Computed values

gaseous Pd(NH2)(hfac), name: amido(hexafluoroacetylacetonato)palladium | ωB97X-D3(BJ) | Pd Hirshfeld charge 0.65 e | Hirshfeld charge of the amido ligand -0.20 e | Hirshfeld charge on the hfac ligand -0.45 e